DFT results

Q: What does RPBE give for the Σ53 (6-41)[11-2] symmetric tilt grain boundary in CsCl-type RhAl (remark: not checked against measurements)?
A: The grain-boundary energy, γ<sub>GB</sub> is 1.430 J m-2.

Q: What does r2SCAN+rVV10 give for the reaction SiH2Cl* → SiH2* + Cl* (decomposition of an adsorbed fragment; the group's Cl moves to a surface Ge atom that is three or more bonds from its site, and its Si atom bonds to a surface Ge atom that is two bonds from its site) at the two atoms of one dimer (Ge-SiH2Cl and Sn-Cl) on otherwise adsorbate-free Ge(001)-(2×1) (2.56 nm² cell) (remark: a state with two lone dangling bonds may have a lower, spin-polarized form; other bonds change too)?
A: The interatomic distance of the newly created Cl-Ge bond in the reaction product is 2.20 Å and the interatomic distance of the newly created Si-Ge bond in the reaction product is 2.45 Å.

Q: What does a collision-limit estimate on PBE0-D3(BJ) give for the gas-phase reaction SeMeCl → SeCl + Me (remark: not checked against measurements)?
A: The upper-bound log10 k(p→∞) at 200 °C, with k in s⁻¹ is -11.0, the upper-bound log10 k(p→∞) at 300 °C, with k in s⁻¹ is -6.1 and the upper-bound log10 k(p→∞) at 400 °C, with k in s⁻¹ is -2.6.

Task: estimate the r2SCAN+rVV10 result for Si<sub>2</sub>Cl<sub>6</sub> on amorphous SiO<sub>2</sub> with 4.1 OH/nm² (coverage 0.69 per nm², intact) (remark: one small patch, and a learned potential made the glass; the surface is metastable, as it has a lower form).
Answer: O-H(surf)···Cl hydrogen bond length (shortest, H···Cl) 2.33 Å, largest Si-Cl bond length change, adsorbed minus free molecule 0.035 Å and largest change in Si-Si bond length on adsorption 0.005 Å

Task: estimate the PBE0-D3(BJ) on r2SCAN+rVV10 geometries result for the reaction Ga-O + HF → Ga-F + H-O of one molecule with one Ga-O bond in InGaZnO<sub>4</sub> glass (at one 1.89 Å bond picked for a low product, with the attacked Ga bonded to 5 O, and the leaving O to 2 Ga and 1 Zn at angles of 96° and 149° to the bond) (remark: a learned potential made the glass).
Answer: calculated zone-centre energy gap of the cell prior to the molecule's arrival 3.24 eV

Task: estimate the PBEsol result for a single Mo adatom on Cu(111) with 0.25 ML Ru substituted into the top layer (remark: the adatom is metastable, as it's lower once it enters or rearranges the surface; the added element's arrangement is assumed).
Answer: energy change on exchange with a surface atom -1.443 eV

Task: estimate the rev-vdW-DF2 result for adsorbed cyclic CH<sub>2</sub>CH<sub>2</sub>CHCHCH on the CoAl(110) surface exposing both Al and Co.
Answer: nearest surface Co distance from adsorbate C 2.02 Å, nearest surface Al distance from adsorbate C 2.38 Å and longest carbon-carbon bond length in the adsorbate 1.56 Å

Q: What does ωB97M-V/SMD//B3LYP-D4 with no outer waters give for the aqueous conversion of [Ti(HCO3)(OH)3(H2O)2] (distorted octahedral, singlet, ligand bound by 1 O, protonated at O) to [TiO(HCO3)(OH)(H2O)2] (square pyramidal, singlet, ligand bound by 1 O, protonated at O) (balanced by liquid water; ligand, in any protonation state: carbonate) (remark: not checked against measurements)?
A: The standard Gibbs free energy change at 25 °C is 11.0 kJ/mol.

Task: estimate the ωB97M-V//ωB97X-D3(BJ) result for the reaction CHBr<sub>3</sub>(g) + e⁻ → CHBr<sub>2</sub>⁺(g) + Br⁻(g) + e⁻ (remark: not checked against measurements).
Answer: thermochemical threshold E<sub>th</sub>(0 K) 7.31 eV

Task: estimate the harmonic transition-state theory on optB88-vdW//rev-vdW-DF2 result for the reaction SiHCH3* → CH3* + SiH* on Co/Si-terminated CoSi(100) (remark: the same calculation in rev-vdW-DF2 missed its lab check on barriers).
Answer: log10(k<sub>f</sub>/s⁻¹) at 200 °C 2.4, log10(k<sub>f</sub>/s⁻¹) at 300 °C 4.2, log10(k<sub>f</sub>/s⁻¹) at 400 °C 5.5 and log10 k<sub>b</sub> (s⁻¹ per site, unit coverages) at 300 °C 8.4

Task: estimate the vdW-DF2 result for ethanethiol on the bare NiAl(110) surface (coverage 1.08 per nm², intact).
Answer: minimum S-Ni distance between adsorbate S and surface Ni 2.48 Å

Task: estimate the r2SCAN with semicore states result for an O atom (bonded to 2 In and 1 Ga at 1.92 to 2.10 Å) in amorphous oxide with a metal composition of In:Ga:Zn = 2:2:1 (defect-free, quenched sample 3) (remark: such values missed their lab check; a learned potential made the glass).
Answer: ¹⁷O quadrupolar coupling constant C_Q 4.56 MHz

Q: What does HSE06 (partly with r2SCAN force constants) + T-matrix and Boltzmann transport give for a C<sub>Mg</sub> center in MgO (#225) (charge -2, 2 unpaired electrons, C relaxed off the site, like an interstitial beside a vacancy, no free-carrier scattering, 1e20 defects/cm³) (remark: the same calculation in r2SCAN missed its lab check on dopants that give free carriers; the defect's scattering is probably a little low; leaves out scattering by the defect's spin or reorientation)?
A: The LTC at 300 K with the defect modelled solely by changes in interatomic force constants is 32.4 W/m-K.

Q: What does r2SCAN+rVV10//rev-vdW-DF2 give for H<sub>2</sub> adsorbed on Si-terminated CoSi<sub>2</sub>(111) precovered with 8.1 Cl per nm² (1.12 nm² cell) (remark: the same calculation in rev-vdW-DF2 missed its lab check on clean surfaces; the surface itself rearranges)?
A: The E<sub>ads</sub> (negative if bound) is -0.04 eV and the adsorption energy relative to that on the clean surface (positive = destabilized) is 0.01 eV.

Task: estimate the rev-vdW-DF2 result for the splitting of surface-bound TiF<sub>3</sub> into adsorbed TiF<sub>2</sub> and one fluorine adatom on the silicon-terminated (111) face of C54-structure TiSi<sub>2</sub> precovered with 8.8 extra silicon atoms per square nanometer (1.36 nm² cell) (remark: this method missed its lab check on clean surfaces' barriers).
Answer: forward barrier E<sub>a</sub>,fwd, referenced to the adsorbed reactant 0.55 eV, E<sub>TS</sub> − E(separately adsorbed products) 0.67 eV and E<sub>TS</sub>(covered) − E<sub>TS</sub>(clean), both relative to the gas phase 0.10 eV

Q: What does r2SCAN+rVV10 give for a free-standing (110)-cut slab of CaF₂-type CeO<sub>2</sub> (Fm-3m) containing 8 cation planes (with 2 HF taken up on each face per 42 Å² cell) (remark: not checked against measurements; sensitive to the arrangement of H)?
A: The mean bond length of F bound to 1 cation (at the face with the lower vacuum level) is 2.17 Å, the mean Bader charge of F bound to 1 cation (at the face with the lower vacuum level) is -0.73 e, the average bond length d<sub>avg</sub> of F coordinated to 3 metal atoms at the surface with lower E<sub>vac</sub> is 2.47 Å, the average Bader charge Q<sub>B</sub> of fluorine with 3 neighbouring cations at the face where the vacuum level is lower is -0.77 e, the average bond length d<sub>avg</sub> of O coordinated to 3 metal atoms at the surface with lower E<sub>vac</sub> is 2.27 Å and the average Bader charge Q<sub>B</sub> of oxygen with 3 neighbouring cations at the face where the vacuum level is lower is -1.13 e.